DFT results

With r2SCAN, we obtain for Y6RuSb2 (space group P-62m, no. 189) a lattice constant a of 8.223 Å and a lattice constant c of 4.203 Å.